DFT results

supported Pt_5 cluster on bare AlN(10-10), lowest form found, unreacted with the surface by rev-vdW-DF2 (remark: the same calculation in r2SCAN+rVV10 missed its lab check; a larger cell may hold a lower, longer shape; the program warned about an electronic state) → binding energy per atom against free atoms (positive if bound) 4.95 eV
baddeleyite (zirconium(IV) oxide), S(O) center, on the 4e site with 3 Zr + 1 O neighbours at a mean 2.21 Å by DD-RSH-CAM (remark: a further charge may be stable) → highest stable charge 6 e, lowest stable charge -2 e
gas-phase reaction [Mg(iPr)2]2 → 2 Mg(iPr)2 by a collision-limit estimate on CCSD(T)//PBE0-D3(BJ) (remark: not checked against measurements) → log10 of an upper bound on the high-pressure rate constant in s⁻¹ (200 °C) 6.9, log10 of an upper bound on the high-pressure rate constant in s⁻¹ (300 °C) 9.2, log10 of an upper bound on the high-pressure rate constant in s⁻¹ (400 °C) 10.8
amorphous oxide with a metal composition of In:Ga:Zn = 1:2:1, Ga atom (neighbours O at 1.83, 1.83 and 1.85 Å; H at 1.64 Å; nearest metal In at 3.09 Å; 1.64 Å from the defect) at an O vacancy holding one H (charge +1; as H on metal; the missing O was bonded to 1 In, 1 Ga and 1 Zn; nearest metals Ga at 1.7 Å, Zn at 1.9 Å, In at 2.9 Å, Zn at 3.5 Å and Ga at 3.5 Å) by DFT (r2SCAN) (remark: not checked against measurements; a learned potential made the glass; includes a lasting rearrangement of the glass; without the cell's charged background, about 0.2 eV higher per unit of positive charge; with the core hole its sign may differ) → initial-state Ga 1s binding-energy shift (relative to its element's mean in the defect-free film) 0.16 eV, initial-state Ga 1s binding-energy shift (relative to the same atom without the defect) 0.59 eV
two-atom system of uncharged Mg and Hg in free space, lowest electronic state found, the interaction energy over the bare nuclei's repulsion by scalar-relativistic r2SCAN (remark: not checked against measurements) → screening function (0.25 Å apart) 0.164, screening function (0.3 Å apart) 0.127, screening function (0.35 Å apart) 0.0996, screening function (0.4 Å apart) 0.0797, screening function (0.45 Å apart) 0.0642, screening function (0.5 Å apart) 0.0519
gas-phase dissociative ionization e⁻ + SiBr(OMe)3 → SiBr(OMe)2 + OCH3⁺ (rearranged) + 2 e⁻ by B2GP-PLYP-D3(BJ)//ωB97X-D3(BJ) (remark: not checked against measurements) → thermochemical threshold energy at 0 K 12.34 eV
Al3 Hf1 (I4/mmm, #139), randomly placed Al vacancies, D022 structure, 6.2 per 100 lattice sites, or 8% of the Al sites by DFT (PBEsol) → root-mean-square displacement of the atoms from their lattice sites 0.12 Å, largest principal strain against the perfect crystal at equal volume (in any cell, uncertain by up to 2 points) 1.3 %
surface dissociation step CCHN* + * → CHC* + N* on Al/Ni-terminated NiAl(110) by r2SCAN+rVV10//rev-vdW-DF2 (remark: not checked against measurements) → reaction energy (each species adsorbed separately) -0.23 eV
gaseous SnCl3I, name: trichloroiodotin by PBE0-D3(BJ)//ωB97X-D3(BJ) (remark: not checked against measurements; probably a little low, as the bonds to iodine come out too short) → vertical electron affinity 1.56 eV, anion vertical detachment energy 3.53 eV
the aqueous cleavage of the Si-O bond of SiF3-OSi(OH)3 (a cluster model of SiO2) by OH⁻, 3 further explicit waters, etchant at 1 mol/L, associative path by ωB97M-V/SMD//B3LYP-D4 (remark: this method missed its lab check; the vibrations don't confirm a saddle) → Gibbs energy of the first transition state relative to the separated reactants (Si-O forms and H transfer, 25 °C) -19.4 kJ/mol
C-type scandium sesquioxide, Cu(i) center by DD-RSH-CAM (remark: a lower state may be missing; less sure for a partly filled d or f shell; the host's gap may be too wide; this method missed its lab check) → transition level above valence band (+3/+2) 0.92 eV, transition level below conduction band (+3/+2) 6.36 eV, transition level above valence band (+2/+1) 3.44 eV, transition level below conduction band (+2/+1) 3.83 eV
Pca2₁ ZrO2 with 3.12% Ca on cation sites, compensated by vacancies on 1.56% of O sites, (111) film at +2% biaxial strain, one quasi-random Zr31CaO63 cell, single domain, axis 1 the long one and 3 along the polarization as counted from fluorite by DFT (r2SCAN) (remark: not checked against measurements) → piezoelectric constant e33 -1.19 C/m², piezoelectric constant e31 -2.34 C/m², piezoelectric constant e32 -2.04 C/m², piezoelectric constant e15 -0.38 C/m², piezoelectric constant e24 0.75 C/m²